Computed values

According to rev-vdW-DF2, the reaction between adsorbed CH and one oxygen adatom giving adsorbed OH and a carbon adatom on the (110) face of molybdenum (remark: this method missed its lab check) has a ΔE‡ from the separately adsorbed reactants of 2.04 eV.